DFT results

AlSnO(BO3) (Pnma), temperature: 300, mass of: Sn, mass: 207.2 by Boltzmann equation in r²SCAN, with Sn's mass set to 207.2 → coherence fraction κC/(κP + κC) at room temperature from r2SCAN BTE calculations with one element's mass modified 6 %, four-phonon contribution to the total scattering rate of heat-carrying phonons at room temperature with one element's mass modified (BTE, r2SCAN) 5 %, Λ50 at room temperature (phonon BTE, r2SCAN, mass of one element changed) 65.2 nm
LiCoP (P4/nmm) by r²SCAN → volumetric mass density 4.10 g cm⁻³, cohesive energy 3.88 eV/atom, total DOS at the Fermi energy 0.394 per eV per atom
SrCaIBr3 (P21/c) by r²SCAN+rVV10 (remark: without LO-TO splitting) → highest phonon wavenumber at q = 0 (without LO–TO splitting) 199 cm-1
RhPdAl2 (Fm-3m) by r²SCAN → volumetric mass density 7.96 g cm⁻³, decomposition energy (negative if stable) 72 meV per atom, cohesive energy 5.16 eV/atom, total DOS at the Fermi energy 0.52 per eV per atom